Computed values

With r2SCAN+U, we obtain for Ba4CoO5 in P4/nmm a heat of formation of -2.52 eV atom⁻¹.
Experimentally, Na2MoO4 (Fd-3m) has an optical gap of 4.57 eV (absorption edge from [F(R)hv]^2 plot, UV-Vis diffuse reflectance). With HSE, we obtain for Na2MoO4 in Fddd a theoretical smallest valence-to-conduction band separation at the same k-point of 5.69 eV.
With r²SCAN, we obtain for cesium potassium copper oxide (CsK2CuO2) in I4/mmm, no. 139 an average volume per atom of 22.4 Å^3/atom.
With r2SCAN+U+rVV10, we obtain for ClCoI in P3m1, no. 156 a heat of formation of -0.60 eV atom⁻¹.
With r²SCAN, we obtain for nickel zinc boride (Ni2ZnB) in Amm2, no. 38 a total magnetic moment per atom of 0.00 μ_B/atom.
With G0W0@r2SCAN, we obtain for sodium magnesium fluoride (NaMgF3) in P2_13, no. 198 (start: r²SCAN) a G0W0-corrected r2SCAN minimum direct band gap of 11.72 eV and a G₀W₀/r²SCAN gap difference E_g(direct) − E_g(fundamental) of 0.10 eV.
With r2SCAN+rVV10, we obtain for Fe2O6Te in P2_1, no. 4 a total magnetic moment per atom of 0.00 μ_B/atom.
Calculations on lead zinc indium selenide (PbZnIn2Se4) in I222, no. 23 with r2SCAN+rVV10 yield a heat of formation of -0.58 eV atom⁻¹.
With r²SCAN, we obtain for Ba5Pd5Pt in Amm2 a total magnetic moment per atom of 0.00 μ_B/atom.
With r2SCAN+U, we obtain for manganese titanium chloride (MnTiCl5) in I4_1/a, no. 88 a ρ_calc of 2.61 g/cm^3 and a ΔE vs. competing phases of 13 meV atom⁻¹.
With r2SCAN+rVV10, we obtain for KLu2AuO4 in P-3m1 (gap: HSE06, wavelength: 589, thickness: 500) a theoretical E_P at the smallest direct gap of 4.37 eV.
As measured, FTl (Pbcm) has a density of 8.36 g/cm³ (293 K) and a cohesive energy of 3.02 eV per atom (heats of formation). With r2SCAN+rVV10, we obtain for FTl-I a ρ_calc of 8.66 g/cm^3 and a cohesive energy (E_coh) of 3.49 eV atom⁻¹.
Calculations on calcium platinum oxide (CaPtO3) in P6_322, no. 182 with HSE yield a total magnetic moment per atom of 0.00 μ_B/atom.
Calculations on ClLi3S4Sc2 in R-3m, no. 166 with r²SCAN yield a theoretical bandgap energy of 1.98 eV.
With r²SCAN, we obtain for intermetallic ScIn7 in P4/mmm, no. 123 a ρ_calc of 7.17 g/cm^3, a cohesive energy (E_coh) of 2.75 eV atom⁻¹ and a density of states at the Fermi level of 0.52 per eV per atom.
Calculations on rocksalt AmTe with r2SCAN+rVV10 yield an average volume per atom of 33.0 Å^3/atom.